Simulation summary

formula, case, theory, remark, "log₁₀ of the equilibrium fractional surface coverage of the undissociated molecule at 250 °C, reactions excluded"
amorphous SiO2 with 4.1×10¹⁴ OH/cm², "tris(dimethylamino)silane adsorbed on a full inhibitor layer of (dimethylamino)trimethylsilane (bound by SiMe3(NMe2) + H* → SiC3H9* + C2H7N; 2.8 per nm²), 1.45 nm² cell, gas at 10 Pa", transition-state theory on r2SCAN+rVV10, not checked against measurements; one patch of a glass that a learned potential made; the slab has a lower form; with estimated vibrations, -9.2